DFT results

Crystal & Case & Theory & Remark & Initial-state Zr 3d binding-energy shift caused by the defect (one atom 2.1 Å from the defect's centre, the lower in value of 2 sorts there) [eV] & Initial-state Zr 3d binding-energy shift caused by the defect (one atom 2.1 Å from the defect's centre, the higher in value of 2 sorts there) [eV] & Initial-state Zr 3d binding-energy shift caused by the defect (one atom 2.2 Å from the defect's centre) [eV] & Initial-state O 1s binding-energy shift caused by the defect (one atom 2.3 Å from the defect's centre) [eV] & Initial-state O 1s binding-energy shift caused by the defect (one atom 2.4 Å from the defect's centre) [eV] & Initial-state O 1s binding-energy shift caused by the defect (one atom 2.5 Å from the defect's centre) [eV] \\
\hline
a-ZrO$_{2}$ on a-Al$_{2}$O$_{3}$ & O vacancy (charge +1; spin moment 1 μB; 5.7 Å into the amorphous ZrO2 from the interface; nearest its centre are Zr at 2.1 Å, Zr at 2.1 Å and Zr at 2.2 Å) in a stack & PBEsol on HSE06 geometries & atoms' shifts narrowly missed their lab check; one small model of the interface & 0.05 & 0.22 & 0.14 & 0.48 & 0.44 & 0.34 \\